First-principles data

HSE06 run on (010) MgHg2Te3 surface (space group No. 9), 20.6 Å film finished: average nearest-neighbor distance = 2.789 Å, height difference between the highest and lowest nuclei in the film = 18.94 Å, minimum atomic pair distance r_min = 2.736 Å